* a 3-atom Pt cluster on bare wurtzite ZnO(10-10), lowest form found, unreacted with the surface: GGA-PBEsol (remark: the same calculation in r2SCAN+rVV10 missed its lab check; the intact adatom is only metastable; rests on an intact structure that is metastable against reacting with the surface; the flat form isn't level) binding energy per atom against isolated adatoms (positive if bound) 1.21 eV, energy to detach one atom as an isolated adatom 2.43 eV